DFT results

LaH2F (#191), ε_[11-20] = +0.8%, uniaxial by PBEsol → wavenumber of the lowest-lying optical phonon at the Brillouin zone centre (negative if imaginary) 46.32 cm⁻¹
NaBaTiBiO6 (#216), under 12 GPa by CHGNet 0.3.0 (machine-learned potential) → atomic volume 12.8 Å³/atom
BaGa2H2 (#164), ε_[0001] = -3%, uniaxial by r²SCAN → average transverse strain 0.454 %
ordered Cd0.5Mg0.5S0.5Se0.5 (#156) by HSE06@PBE → computed minimum vertical band gap 2.515 eV